First-principles data

Formula & Symmetry & Case & Method & Transition level ε(0/+2) measured from the VBM [eV] & Transition level ε(0/+2) measured down from the CBM [eV] & Transition level ε(−2/0) measured from the VBM [eV] & Transition level ε(−2/0) measured down from the CBM [eV] \\
\hline
ZrSiO4 & I41/amd & P on Si's site next to interstitial H & DFT-HSE06 & 4.27 & 2.18 & 5.82 & 0.63 \\